Simulation summary

Calculations on an ultrathin sheet of ordered W$_{0.6}$Mo$_{0.4}$S$_2$ (Cm) (layer number N = 1) with HISS yield an electron affinity of 4.15 eV.

With HSE12s, we obtain for a Rh$_4$Cu(10$\bar{1}$1) slab (R$\bar{3}$m) (thickness t = 9.2 Å) a work function of 4.73 eV.

With HSE06+D3(BJ), we obtain for a substitutional bismuth impurity at the selenium site (site 3 of 4) in ordered In$_{0.75}$Ga$_{0.25}$Se (R3m) (site fraction 1/16) (remark: doubtful: it includes the strain energy of another functional's geometry) a substitution energy of 2.16 eV.

With TM, we obtain for the (100) surface of SrPt2GaAl (I-4m2) (6.3 Å film) a density of states within about 0.2 eV of the Fermi level of 0.462 states/eV per atom.